First-principles data

| Crystal | Space group | System | Theory | Remark | Result | lab value |
|---|---|---|---|---|---|---|
| tetragonal FrRb2SnF7 | P4/mbm | element: Rb | r2SCAN, harmonic | - | lowest optical phonon at Γ (negative if imaginary) by r2SCAN 29 cm⁻¹; highest phonon at Γ without the LO shift by r2SCAN 572 cm⁻¹; lowest phonon among the waves that double the cell (negative if imaginary) by r2SCAN -13 cm⁻¹; most imaginary phonon (negative, or 0 if there is none) by r2SCAN -13 cm⁻¹; top of the phonon spectrum by r2SCAN 585 cm⁻¹ | - |
| cubic Ba2CuHg | Fm-3m | - | r2SCAN | - | net moment 0.00 μB per atom | - |
| orthorhombic Cs2Na3(CN2)2(N3) | Fmm2 | - | PBEsol | - | density 3.38 g/cm³ | - |
| IrReAs2Te2 | P21 | - | r2SCAN+rVV10 | - | volume 20.3 Å³ per atom | - |
| orthorhombic CaPdSi3 | Cmm2 | - | r2SCAN with the coupling to phonons | - | Sommerfeld coefficient γ in r2SCAN 4.87 mJ/(mol K²) | - |
| Ruddlesden–Popper Nd2Ti2O5S2 | - | - | r2SCAN | - | electronic permittivity 6.20; lowest optical vibration 63 cm⁻¹; highest vibration at Γ, with the longitudinal shift 1027 cm⁻¹; largest principal refractive index 2.49; largest principal Born charge of Ti 7.12 e | - |
| Na2Dy3O(BO3)3 | Cm | - | r2SCAN | - | volume 12.2 Å³ per atom | - |
| hexagonal AcF3 | P6_3/mmc | - | r2SCAN+rVV10 | - | density 7.88 g/cm³; energy above competing phases 13 meV/atom; cohesive energy 6.24 eV/atom | AcF3 (LaF3 type, P-3c1): density 7.88 g/cm³ (X-ray diffraction) |
| MgCdSn2P4 | I-4 | - | HSE06 | - | net moment 0.00 μB per atom | - |
| Hf2NbHS6 | R3m | - | r2SCAN+D4 | - | density-of-states mass of the electrons 2.49 mₑ; electrons' least distance to the next band, among the states near their edge 0.11 eV; electron mass in the lightest direction 0.40 mₑ; electrons' distance to the next band at their edge 0.13 eV; density-of-states mass of the holes 1.40 mₑ; holes' least distance to the next band, among the states near their edge 0.00 eV | - |
| orthorhombic CsYCdSe3 | Cmcm | - | r2SCAN+rVV10 | - | net moment 0.00 μB per atom | - |
| cubic La3PbN | Pm-3m | - | PBEsol | - | calculated band gap 0.00 eV | - |
| monoclinic Na2PbO3 | C2/m | temperature: 300 | Boltzmann equation in PET-MAD, on a structure that the potential relaxed and DFT didn't | - | share of the lattice thermal conductivity that is tunnelling between modes at 300 K by the Boltzmann equation in a learned potential 8 %; share of the heat-carrying phonons' scattering that is by four-phonon collisions at 300 K by the Boltzmann equation in a learned potential 7 %; free path beyond which half of the heat is carried at 300 K by the Boltzmann equation in a learned potential 25.6 nm | - |
| monoclinic CaO2 | C2/c | - | r2SCAN | without LO-TO splitting | top optical phonon 892 cm⁻¹ | - |
| monoclinic LiMg2In2 | C2/m | - | r2SCAN | - | density 4.35 g/cm³; energy above competing phases 43 meV/atom; cohesive energy 2.14 eV/atom; states at Fermi level 0.32 per eV per atom | - |
| Th3BeSi3H2 | P-62m | - | r2SCAN | - | volume 19.5 Å³ per atom | - |
| rhombohedral RbNbBr3Cl3 | R3 | - | r2SCAN+rVV10 | - | net moment 0.00 μB per atom | - |
| tetragonal ZnBe2I4Br2 | P4_2/m | - | r2SCAN+rVV10, averaged at 300 K | - | mean hole mass 2.33 mₑ | - |
| orthorhombic Ac2CdO4 | Cmce | - | r2SCAN | - | net moment 0.00 μB per atom | - |
| cubic ZnNH | P2_13 | - | the Bethe-Salpeter equation (on r2SCAN's bands) | - | binding energy of the lowest singlet exciton by the Bethe-Salpeter equation 0.274 eV; height of the first bright exciton above the lowest singlet 0.000 meV; total oscillator strength of the first bright exciton 1.50 per nm³ | - |
| rhombohedral Li4BaAl | R-3m | element: Ba | PBEsol, harmonic | - | root-mean-square displacement of Ba along one axis at 298 K by PBEsol 0.179 Å | - |
| monoclinic BaB2C5 | C2 | - | PBEsol, Reuss's bound at 300 K | - | Reuss bulk modulus at 300 K by PBEsol 97.6 GPa | - |
| monoclinic Rb3HfAsS2 | Cm | - | r2SCAN with spin-orbit coupling | - | share of the conduction edge's spins on one axis in r2SCAN 88 %; valley splitting of the valence edge in r2SCAN 0.000 meV | - |
| trigonal Al2UO6 | P-31m | - | r2SCAN | - | energy of formation -3.26 eV per atom | - |
| tetragonal Tl(CN)2 | I4_1/a | - | r2SCAN | - | energy of formation 0.57 eV per atom | - |
| K2PdI2Br4 | C2/m | - | r2SCAN+rVV10 | - | net moment 0.00 μB per atom | - |
| tetragonal RbCaHF2 | P4/mmm | - | HSE06 | - | calculated band gap 5.74 eV | - |
| tetragonal AcRhC | P4_2/mmc | - | PBEsol | - | energy of formation -0.24 eV per atom | - |
| cubic IrBe2Al | Fm-3m | - | r2SCAN | - | volume 10.9 Å³ per atom | - |
| TaCoSi | Pnma | - | r2SCAN+rVV10 | - | density 11.45 g/cm³; energy above competing phases -119 meV/atom; cohesive energy 6.74 eV/atom; states at Fermi level 0.22 per eV per atom | - |
| cubic Sc2TcPt | Fm-3m | - | PBEsol | - | energy of formation -0.73 eV per atom | - |
| Na3SnS3 | C2/m | - | r2SCAN+rVV10 | - | net moment 0.00 μB per atom | - |